Relaxed structures from a DFT study of Pd on Au's site at the 1/2⟨110⟩ 60° dislocation in Au (Fm-3m)

They can include metastable forms and reference structures, such as a clean host or a free molecule. Learned potentials proposed many of the starting structures, and made any amorphous part.

The defect in the dipole's cell (Au629Pd), relaxed in PBEsol with the first 429 atoms held:
630
Lattice="43.9403 0 -0.7218 1.2405 28.2963 0.7132 0 0 8.6613" pbc="T T T"
Au 36.045 0.956 -0.277
Au 20.598 1.246 -0.286
Au 27.482 3.318 -0.309
Au 32.586 3.256 -0.284
Au 22.343 3.484 -0.265
Au 42.462 10.467 -0.264
Au 44.093 12.923 -0.321
Au 37.706 3.279 -0.156
Au 29.203 5.614 -0.243
Au 34.266 5.583 -0.192
Au 24.117 5.735 -0.234
Au 30.933 7.942 -0.177
Au 25.957 8.037 -0.189
Au 40.888 8.031 -0.162
Au 37.557 10.347 -0.157
Au 39.202 12.779 -0.186
Au 40.848 15.215 -0.201
Au 42.473 17.647 -0.219
Au 41.219 1.049 -0.068
Au 39.33 5.637 -0.109
Au 35.922 7.942 -0.146
Au 42.842 3.41 -0.025
Au 3.418 10.666 0.269
Au 1.867 8.208 0.388
Au 1.799 15.387 0.369
Au 20.11 27.293 0.397
Au 40.818 26.998 0.543
Au 42.774 22.468 0.58
Au 0.494 5.775 0.713
Au 44.384 24.811 0.692
Au 2.457 1.239 0.805
Au 4.097 3.591 0.917
Au 7.662 1.351 1.085
Au 30.035 3.273 1.136
Au 18.012 1.334 1.193
Au 12.848 1.4 1.218
Au 35.143 3.259 1.212
Au 24.919 3.391 1.15
Au 19.751 3.582 1.217
Au 31.735 5.588 1.218
Au 26.666 5.664 1.198
Au 21.545 5.822 1.233
Au 5.761 5.899 1.224
Au 43.357 8.107 1.224
Au 40.011 10.398 1.245
Au 41.647 12.837 1.196
Au 43.294 15.285 1.17
Au 38.634 0.983 1.28
Au 9.334 3.659 1.262
Au 14.542 3.7 1.284
Au 36.798 5.597 1.295
Au 16.305 5.97 1.303
Au 33.429 7.931 1.283
Au 28.44 7.978 1.257
Au 38.409 7.977 1.301
Au 23.492 8.119 1.263
Au 18.646 8.322 1.307
Au 41.597 20.023 1.274
Au 43.805 1.14 1.448
Au 40.27 3.332 1.357
Au 41.872 5.698 1.374
Au 11.007 5.981 1.366
Au 9.122 8.33 1.445
Au 13.89 8.419 1.369
Au 20.42 10.669 1.357
Au 15.572 10.831 1.417
Au 10.721 10.801 1.496
Au 12.356 13.234 1.533
Au 17.24 13.196 1.471
Au 18.917 15.545 1.533
Au 4.005 22.616 1.545
Au 2.067 27.171 1.468
Au 5.866 10.718 1.619
Au 7.485 13.149 1.627
Au 9.132 15.587 1.625
Au 14.023 15.634 1.564
Au 10.79 18.008 1.618
Au 15.715 18.008 1.606
Au 7.477 20.34 1.625
Au 12.456 20.394 1.639
Au 9.081 22.722 1.625
Au 5.604 24.982 1.56
Au 7.237 27.334 1.633
Au 4.296 8.295 1.67
Au 4.246 15.476 1.737
Au 5.88 17.917 1.686
Au 2.531 20.204 1.712
Au 17.445 20.357 1.665
Au 14.144 22.739 1.703
Au 10.732 25.063 1.705
Au 0.971 10.565 1.813
Au 2.598 13.026 1.765
Au 0.98 17.745 1.847
Au 15.841 25.058 1.786
Au 12.407 27.382 1.825
Au 17.54 27.356 1.858
Au 41.772 24.726 1.986
Au 43.414 27.073 2.108
Au 1.488 3.501 2.22
Au 3.093 5.848 2.314
Au 5.052 1.319 2.366
Au 36.045 0.956 2.61
Au 20.598 1.246 2.601
Au 10.262 1.38 2.627
Au 27.482 3.318 2.578
Au 32.586 3.256 2.603
Au 22.343 3.484 2.622
Au 6.723 3.623 2.591
Au 29.203 5.614 2.644
Au 42.462 10.467 2.623
Au 44.093 12.923 2.566
Au 44.024 20.101 2.555
Au 15.429 1.388 2.66
Au 37.706 3.279 2.731
Au 11.938 3.695 2.737
Au 17.148 3.66 2.698
Au 34.266 5.583 2.695
Au 24.117 5.735 2.653
Au 18.942 5.908 2.709
Au 30.933 7.942 2.711
Au 35.922 7.942 2.741
Au 25.957 8.037 2.698
Au 40.888 8.031 2.725
Au 21.054 8.219 2.725
Au 37.557 10.347 2.73
Au 39.202 12.779 2.701
Au 40.848 15.215 2.687
Au 42.473 17.647 2.668
Au 41.219 1.049 2.819
Au 39.33 5.637 2.779
Au 8.383 5.939 2.796
Au 13.651 5.997 2.784
Au 11.514 8.386 2.846
Au 16.263 8.397 2.781
Au 22.843 10.556 2.78
Au 17.998 10.77 2.828
Au 42.842 3.41 2.863
Au 13.146 10.839 2.897
Au 19.678 13.114 2.891
Au 14.798 13.238 2.943
Au 1.439 22.538 2.922
Au 3.031 24.902 2.941
Au 6.713 8.3 2.967
Au 8.297 10.752 2.992
Au 9.92 13.196 3.019
Au 11.576 15.624 3.033
Au 16.472 15.608 2.99
Au 18.173 17.963 3.049
Au 6.548 22.679 3.028
Au 4.653 27.264 2.984
Au 5.044 13.1 3.134
Au 6.69 15.538 3.118
Au 8.333 17.971 3.086
Au 13.252 18.023 3.052
Au 4.998 20.283 3.091
Au 9.963 20.378 3.069
Au 14.952 20.387 3.098
Au 11.613 22.74 3.112
Au 8.168 25.039 3.072
Au 3.418 10.666 3.156
Au 3.428 17.845 3.199
Au 16.676 22.719 3.165
Au 18.393 25.019 3.232
Au 13.289 25.069 3.204
Au 9.827 27.364 3.191
Au 1.867 8.208 3.275
Au 1.799 15.387 3.256
Au 20.11 27.293 3.284
Au 14.975 27.384 3.3
Au 40.818 26.998 3.43
Au 42.774 22.468 3.467
Au 0.494 5.775 3.6
Au 44.384 24.811 3.579
Au 2.457 1.239 3.692
Au 4.097 3.591 3.804
Au 7.662 1.351 3.972
Au 30.035 3.273 4.023
Au 24.919 3.391 4.037
Au 18.012 1.334 4.08
Au 12.848 1.4 4.105
Au 35.143 3.259 4.099
Au 19.751 3.582 4.104
Au 9.334 3.659 4.149
Au 31.735 5.588 4.105
Au 26.666 5.664 4.085
Au 21.545 5.822 4.12
Au 5.761 5.899 4.111
Au 28.44 7.978 4.144
Au 43.357 8.107 4.111
Au 40.011 10.398 4.132
Au 41.647 12.837 4.083
Au 43.294 15.285 4.057
Au 38.634 0.983 4.167
Au 40.27 3.332 4.244
Au 14.542 3.7 4.171
Au 36.798 5.597 4.182
Au 16.305 5.97 4.191
Au 33.429 7.931 4.17
Au 38.409 7.977 4.188
Au 23.492 8.119 4.15
Au 18.646 8.322 4.194
Au 20.42 10.669 4.245
Au 41.597 20.023 4.161
Au 43.805 1.14 4.335
Au 41.872 5.698 4.261
Au 11.007 5.981 4.253
Au 9.122 8.33 4.332
Au 13.89 8.419 4.257
Au 15.572 10.831 4.304
Au 10.721 10.801 4.383
Au 12.356 13.234 4.42
Au 17.24 13.196 4.358
Au 18.917 15.545 4.42
Au 4.005 22.616 4.433
Au 5.604 24.982 4.447
Au 2.067 27.171 4.355
Au 5.866 10.718 4.506
Au 7.485 13.149 4.514
Au 9.132 15.587 4.512
Au 14.023 15.634 4.451
Au 10.79 18.008 4.505
Au 15.715 18.008 4.493
Au 7.477 20.34 4.512
Au 12.456 20.394 4.526
Au 9.081 22.722 4.512
Au 7.237 27.334 4.52
Au 4.296 8.295 4.557
Au 4.246 15.476 4.624
Au 5.88 17.917 4.573
Au 2.531 20.204 4.599
Au 17.445 20.357 4.552
Au 14.144 22.739 4.59
Au 10.732 25.063 4.592
Au 0.971 10.565 4.7
Au 2.598 13.026 4.652
Au 0.98 17.745 4.734
Au 15.841 25.058 4.673
Au 12.407 27.382 4.712
Au 17.54 27.356 4.746
Au 41.772 24.726 4.873
Au 43.414 27.073 4.996
Au 1.488 3.501 5.107
Au 3.093 5.848 5.201
Au 5.052 1.319 5.253
Au 44.024 20.101 5.442
Au 36.045 0.956 5.497
Au 20.598 1.246 5.488
Au 10.262 1.38 5.514
Au 15.429 1.388 5.547
Au 27.482 3.318 5.465
Au 32.586 3.256 5.49
Au 22.343 3.484 5.51
Au 6.723 3.623 5.478
Au 29.203 5.614 5.531
Au 24.117 5.735 5.54
Au 42.462 10.467 5.51
Au 44.093 12.923 5.453
Au 37.706 3.279 5.618
Au 11.938 3.695 5.624
Au 17.148 3.66 5.586
Au 34.266 5.583 5.582
Au 18.942 5.908 5.596
Au 30.933 7.942 5.598
Au 35.922 7.942 5.628
Au 25.957 8.037 5.586
Au 40.888 8.031 5.612
Au 21.054 8.219 5.612
Au 37.557 10.347 5.617
Au 39.202 12.779 5.588
Au 40.848 15.215 5.574
Au 42.473 17.647 5.555
Au 41.219 1.049 5.706
Au 39.33 5.637 5.666
Au 8.383 5.94 5.683
Au 13.651 5.997 5.671
Au 11.514 8.386 5.733
Au 16.263 8.397 5.668
Au 22.843 10.556 5.667
Au 17.998 10.77 5.715
Au 42.842 3.41 5.75
Au 13.145 10.839 5.784
Au 19.678 13.114 5.778
Au 14.798 13.238 5.83
Au 1.439 22.538 5.809
Au 3.031 24.902 5.828
Au 6.713 8.3 5.855
Au 8.297 10.752 5.879
Au 9.92 13.196 5.906
Au 11.576 15.624 5.92
Au 16.472 15.608 5.877
Au 13.252 18.023 5.939
Au 18.173 17.963 5.936
Au 6.548 22.679 5.916
Au 4.653 27.264 5.871
Au 3.418 10.666 6.043
Au 5.044 13.1 6.021
Au 6.69 15.538 6.005
Au 8.333 17.971 5.973
Au 4.998 20.283 5.978
Au 9.963 20.378 5.956
Au 14.952 20.387 5.985
Au 11.613 22.74 5.999
Au 8.168 25.039 5.959
Au 1.799 15.387 6.143
Au 3.428 17.845 6.086
Au 16.676 22.719 6.052
Au 18.393 25.019 6.119
Au 13.289 25.069 6.091
Au 9.827 27.364 6.078
Au 1.867 8.208 6.162
Au 20.11 27.293 6.171
Au 14.975 27.384 6.187
Au 40.818 26.998 6.317
Au 42.774 22.468 6.354
Au 0.494 5.775 6.487
Au 44.384 24.811 6.466
Au 2.457 1.239 6.579
Au 4.097 3.591 6.692
Au 7.662 1.351 6.859
Au 30.035 3.273 6.91
Au 24.919 3.391 6.925
Au 43.294 15.285 6.944
Au 18.012 1.334 6.968
Au 12.848 1.4 6.992
Au 35.143 3.259 6.987
Au 19.751 3.582 6.991
Au 9.334 3.659 7.037
Au 31.735 5.588 6.992
Au 26.666 5.664 6.973
Au 21.545 5.822 7.007
Au 5.761 5.899 6.998
Au 28.44 7.978 7.031
Au 23.492 8.119 7.038
Au 43.357 8.107 6.999
Au 40.011 10.398 7.019
Au 41.647 12.837 6.971
Au 41.597 20.023 7.048
Au 38.634 0.983 7.053
Au 40.27 3.332 7.131
Au 14.542 3.7 7.058
Au 36.798 5.597 7.069
Au 41.872 5.698 7.149
Au 11.007 5.981 7.14
Au 16.305 5.97 7.078
Au 33.429 7.931 7.057
Au 38.409 7.977 7.075
Au 18.646 8.322 7.081
Au 13.89 8.419 7.144
Au 20.42 10.669 7.131
Au 43.805 1.14 7.223
Au 9.122 8.33 7.219
Au 15.572 10.831 7.191
Au 17.24 13.196 7.245
Au 2.067 27.171 7.242
Au 10.721 10.801 7.27
Au 12.356 13.234 7.307
Au 18.917 15.545 7.307
Au 14.023 15.634 7.338
Au 4.005 22.616 7.32
Au 5.604 24.982 7.334
Au 4.296 8.295 7.444
Au 5.866 10.718 7.393
Au 7.485 13.149 7.402
Au 9.132 15.587 7.399
Au 10.79 18.008 7.392
Au 15.715 18.008 7.38
Au 7.477 20.34 7.399
Au 12.456 20.394 7.413
Au 17.445 20.357 7.439
Au 9.081 22.722 7.399
Au 7.237 27.334 7.407
Au 2.598 13.026 7.539
Au 4.246 15.476 7.511
Au 5.88 17.917 7.461
Au 2.531 20.204 7.486
Au 14.144 22.739 7.477
Au 10.732 25.063 7.479
Au 0.971 10.565 7.586
Au 0.98 17.745 7.621
Au 15.841 25.058 7.56
Au 12.407 27.382 7.599
Au 17.54 27.356 7.633
Au 41.772 24.726 7.76
Au 43.414 27.073 7.883
Au 1.488 3.502 7.994
Au 5.052 1.319 8.14
Au 3.093 5.848 8.088
Au 44.024 20.101 8.33
Au 10.262 1.38 8.401
Au 15.429 1.388 8.434
Au 6.723 3.623 8.365
Au 11.938 3.695 8.511
Au 17.148 3.66 8.472
Au 18.942 5.908 8.483
Au 21.054 8.219 8.499
Au 8.383 5.939 8.569
Au 13.651 5.997 8.558
Au 11.514 8.386 8.62
Au 16.263 8.397 8.555
Au 22.843 10.556 8.554
Au 17.998 10.77 8.602
Au 6.713 8.3 8.741
Au 13.146 10.839 8.671
Au 19.678 13.114 8.665
Au 14.798 13.238 8.717
Au 1.439 22.538 8.695
Au 3.031 24.902 8.715
Au 8.297 10.752 8.766
Au 9.92 13.196 8.793
Au 11.576 15.624 8.807
Au 16.472 15.608 8.764
Au 13.252 18.023 8.826
Au 18.173 17.963 8.823
Au 9.963 20.378 8.843
Au 6.548 22.679 8.802
Au 8.168 25.039 8.846
Au 4.653 27.264 8.757
Au 5.044 13.1 8.908
Au 6.69 15.538 8.892
Au 8.333 17.971 8.86
Au 4.998 20.283 8.865
Au 14.952 20.387 8.872
Au 11.613 22.74 8.886
Au 16.676 22.719 8.939
Au 3.428 17.845 8.973
Au 18.393 25.019 9.006
Au 13.289 25.069 8.977
Au 9.827 27.364 8.965
Au 14.975 27.384 9.074
Au 30.897 0.943 -0.379
Au 25.764 1.046 -0.36
Au 32.637 10.305 -0.127
Au 27.72 10.377 -0.125
Au 29.421 12.733 -0.064
Au 34.315 12.7 -0.105
Au 35.973 15.124 -0.089
Au 37.596 17.569 -0.061
Au 24.543 12.898 -0.036
Au 31.093 15.102 -0.014
Au 26.221 15.244 0.036
Au 32.748 17.487 0.033
Au 39.178 20.023 -0.029
Au 21.354 15.453 0.075
Au 27.911 17.602 0.097
Au 23.056 17.793 0.144
Pd 29.648 19.923 0.141
Au 34.377 19.933 0.082
Au 32.177 22.322 0.141
Au 37.482 22.381 0.121
Au 24.856 20.13 0.196
Au 19.933 20.302 0.223
Au 26.932 22.431 0.208
Au 33.917 24.62 0.185
Au 28.724 24.667 0.222
Au 21.759 22.605 0.27
Au 39.145 24.696 0.317
Au 23.529 24.86 0.3
Au 30.441 26.941 0.263
Au 35.602 26.937 0.289
Au 25.275 27.096 0.322
Au 33.466 0.94 1.093
Au 28.333 0.977 1.064
Au 23.185 1.142 1.116
Au 30.175 10.327 1.318
Au 35.099 10.314 1.308
Au 25.275 10.455 1.323
Au 36.76 12.733 1.305
Au 38.408 15.17 1.304
Au 40.026 17.601 1.316
Au 31.868 12.698 1.363
Au 26.978 12.801 1.392
Au 22.111 13.007 1.426
Au 33.535 15.091 1.396
Au 35.173 17.518 1.434
Au 28.653 15.154 1.455
Au 23.787 15.344 1.499
Au 30.32 17.522 1.508
Au 31.999 19.907 1.546
Au 36.768 19.99 1.487
Au 25.482 17.682 1.567
Au 20.621 17.89 1.6
Au 27.279 20.025 1.602
Au 29.551 22.328 1.599
Au 34.849 22.34 1.557
Au 31.316 24.623 1.641
Au 22.406 20.224 1.658
Au 40.107 22.42 1.679
Au 24.327 22.521 1.688
Au 19.212 22.673 1.724
Au 36.53 24.658 1.653
Au 26.12 24.757 1.704
Au 33.019 26.923 1.704
Au 27.861 27 1.729
Au 20.953 24.951 1.773
Au 38.204 26.967 1.825
Au 22.688 27.201 1.806
Au 30.898 0.943 2.508
Au 25.763 1.046 2.527
Au 32.637 10.305 2.76
Au 27.719 10.377 2.762
Au 29.42 12.732 2.822
Au 34.315 12.7 2.783
Au 35.972 15.124 2.799
Au 37.595 17.569 2.827
Au 24.542 12.895 2.851
Au 31.092 15.101 2.871
Au 26.217 15.233 2.922
Au 32.746 17.49 2.918
Au 39.178 20.023 2.858
Au 21.354 15.453 2.962
Au 27.899 17.575 2.985
Au 23.056 17.792 3.031
Au 29.645 19.929 3.011
Au 34.377 19.934 2.968
Au 32.204 22.327 3.028
Au 37.482 22.38 3.009
Au 24.856 20.127 3.081
Au 19.933 20.302 3.11
Au 26.925 22.428 3.096
Au 33.925 24.626 3.071
Au 28.723 24.663 3.106
Au 21.758 22.605 3.157
Au 39.144 24.696 3.204
Au 23.528 24.859 3.187
Au 30.44 26.941 3.15
Au 35.605 26.939 3.176
Au 25.275 27.095 3.209
Au 33.465 0.941 3.98
Au 28.332 0.977 3.951
Au 23.185 1.142 4.003
Au 30.175 10.326 4.204
Au 35.099 10.314 4.195
Au 25.275 10.454 4.211
Au 31.867 12.699 4.25
Au 36.76 12.732 4.192
Au 38.408 15.17 4.191
Au 40.025 17.602 4.203
Au 26.977 12.798 4.28
Au 22.11 13.007 4.313
Au 28.653 15.145 4.344
Au 33.533 15.093 4.283
Au 35.171 17.519 4.321
Au 23.786 15.342 4.387
Au 30.321 17.506 4.4
Au 32.006 19.907 4.444
Au 36.769 19.99 4.374
Au 34.852 22.34 4.446
Au 25.479 17.68 4.455
Au 20.621 17.89 4.488
Au 27.267 20.02 4.499
Au 22.406 20.224 4.546
Au 29.555 22.35 4.502
Au 31.321 24.624 4.526
Au 36.531 24.659 4.541
Au 40.107 22.42 4.565
Au 24.326 22.519 4.575
Au 19.211 22.673 4.611
Au 26.122 24.757 4.591
Au 33.02 26.923 4.591
Au 27.861 26.999 4.616
Au 20.953 24.951 4.66
Au 38.205 26.967 4.713
Au 22.689 27.201 4.693
Au 30.898 0.943 5.396
Au 25.764 1.046 5.414
Au 32.637 10.305 5.647
Au 27.72 10.376 5.649
Au 29.42 12.731 5.71
Au 34.315 12.7 5.669
Au 24.542 12.895 5.739
Au 35.973 15.123 5.685
Au 37.595 17.569 5.714
Au 39.178 20.024 5.746
Au 31.092 15.101 5.763
Au 26.217 15.233 5.811
Au 21.355 15.453 5.849
Au 32.745 17.49 5.809
Au 27.9 17.575 5.874
Au 23.057 17.793 5.918
Au 29.642 19.934 5.929
Au 34.378 19.934 5.858
Au 32.202 22.327 5.918
Au 37.482 22.38 5.896
Au 24.856 20.128 5.971
Au 19.933 20.302 5.998
Au 26.924 22.428 5.983
Au 21.759 22.605 6.043
Au 33.925 24.626 5.96
Au 28.724 24.664 5.997
Au 30.44 26.941 6.037
Au 39.144 24.696 6.091
Au 23.529 24.859 6.074
Au 35.606 26.939 6.064
Au 25.275 27.095 6.096
Au 28.333 0.977 6.838
Au 33.466 0.941 6.867
Au 23.185 1.142 6.89
Au 30.175 10.327 7.092
Au 35.099 10.314 7.082
Au 25.275 10.455 7.098
Au 31.868 12.698 7.137
Au 36.76 12.732 7.079
Au 38.408 15.169 7.078
Au 40.025 17.602 7.09
Au 26.978 12.8 7.168
Au 22.111 13.007 7.201
Au 33.535 15.092 7.171
Au 28.653 15.151 7.233
Au 35.172 17.519 7.207
Au 23.787 15.344 7.274
Au 30.32 17.523 7.296
Au 25.483 17.685 7.344
Au 31.997 19.908 7.341
Au 36.768 19.991 7.261
Au 34.849 22.341 7.335
Au 20.621 17.889 7.374
Au 27.279 20.028 7.397
Au 22.407 20.224 7.432
Au 29.544 22.331 7.401
Au 31.317 24.623 7.412
Au 36.53 24.659 7.428
Au 40.107 22.419 7.452
Au 24.327 22.521 7.463
Au 19.211 22.673 7.498
Au 26.121 24.758 7.478
Au 20.954 24.951 7.547
Au 33.02 26.923 7.478
Au 27.861 26.999 7.503
Au 38.204 26.967 7.6
Au 22.688 27.201 7.58
